Calculated properties

* Au3Cu8 (space group C2/m): r²SCAN absorptive part of the interband relative permittivity at 0.5 eV 56, absorptive part of the interband relative permittivity at 0.75 eV 17, absorptive part of the interband relative permittivity at 1 eV 6.5, absorptive part of the interband relative permittivity at 1.25 eV 3.4, absorptive part of the interband relative permittivity at 1.5 eV 2.2, absorptive part of the interband relative permittivity at 2 eV 8.7
* GaCuIrMg3Y3 (space group P-6): r²SCAN absorptive part of the interband relative permittivity at 3 eV 9.5, absorptive part of the interband relative permittivity at 5 eV 5.8
* Al2IrMn (space group I4/mmm): r²SCAN absorptive part of the interband relative permittivity at 3 eV 14, absorptive part of the interband relative permittivity at 5 eV 8.3
* GaTa2B (space group P6_3/mmc): r²SCAN absorptive part of the interband relative permittivity at 3 eV 16, absorptive part of the interband relative permittivity at 5 eV 11
* AuIrCa2 (space group P4/mmm): r²SCAN absorptive part of the interband relative permittivity at 0.5 eV 43, absorptive part of the interband relative permittivity at 0.75 eV 33, absorptive part of the interband relative permittivity at 1 eV 29, absorptive part of the interband relative permittivity at 1.25 eV 35, absorptive part of the interband relative permittivity at 1.5 eV 29, absorptive part of the interband relative permittivity at 2 eV 14
* Nb3MgSe6 (space group P6_322): r²SCAN absorptive part of the interband relative permittivity at 0.5 eV 0.33, absorptive part of the interband relative permittivity at 0.75 eV 0.01, absorptive part of the interband relative permittivity at 1 eV 0.01, absorptive part of the interband relative permittivity at 1.25 eV 0.16, absorptive part of the interband relative permittivity at 1.5 eV 0.31, absorptive part of the interband relative permittivity at 2 eV 8.2
* SnAu8Ca2 (space group C2/m): r²SCAN absorptive part of the interband relative permittivity at 0.5 eV 87, absorptive part of the interband relative permittivity at 0.75 eV 42, absorptive part of the interband relative permittivity at 1 eV 28, absorptive part of the interband relative permittivity at 1.25 eV 28, absorptive part of the interband relative permittivity at 1.5 eV 27, absorptive part of the interband relative permittivity at 2 eV 15
* GaZn14Mg (space group Amm2): r²SCAN absorptive part of the interband relative permittivity at 0.5 eV 82, absorptive part of the interband relative permittivity at 0.75 eV 43, absorptive part of the interband relative permittivity at 1 eV 50, absorptive part of the interband relative permittivity at 1.25 eV 52, absorptive part of the interband relative permittivity at 1.5 eV 62, absorptive part of the interband relative permittivity at 2 eV 44
* Sc2La2Si2O (space group I4/mmm): r²SCAN absorptive part of the interband relative permittivity at 0.5 eV 28, absorptive part of the interband relative permittivity at 0.75 eV 16, absorptive part of the interband relative permittivity at 1 eV 16, absorptive part of the interband relative permittivity at 1.25 eV 17, absorptive part of the interband relative permittivity at 1.5 eV 17, absorptive part of the interband relative permittivity at 2 eV 14
* Ga3ZnLa4 (space group I4/mmm): r²SCAN absorptive part of the interband relative permittivity at 0.5 eV 22, absorptive part of the interband relative permittivity at 0.75 eV 24, absorptive part of the interband relative permittivity at 1 eV 39, absorptive part of the interband relative permittivity at 1.25 eV 43, absorptive part of the interband relative permittivity at 1.5 eV 36, absorptive part of the interband relative permittivity at 2 eV 24
* Rh7Sc4Si6 (space group Im-3m): r²SCAN absorptive part of the interband relative permittivity at 3 eV 18, absorptive part of the interband relative permittivity at 5 eV 9.9
* ScCu6In6 (space group Immm): r²SCAN absorptive part of the interband relative permittivity at 3 eV 16, absorptive part of the interband relative permittivity at 5 eV 5.7